LiSn₂ (No. 123) was studied in r2SCAN meta-GGA, where its lowest plasma energy Ep over electric-field directions equals 6.26 eV, its solar absorptance αs (flat surface) equals 17 %, its localized surface plasmon resonance quality factor −ε1/ε2 at 250 nm equals 0.39, its R(250 nm) equals 49 % and its light transmittance τv of a layer of thickness 10 nm under daylight illumination equals 21 %.